DFT results

Q: What does PBEsol give for Al2O3 (space group R-3, no. 148) (under biaxial strain of -3% in the (0001) plane)?
A: The energy difference ΔE with respect to the unstrained lattice is 28.64 meV/atom and the direction-averaged in-plane stress σ_ip (positive for tension) is -17.70 GPa.

Q: What does PBE give for Sn5GeSi4 (space group R3m) (+2% biaxial strain in the (11-20) plane)?
A: The calculated bandgap energy is 0.00 eV.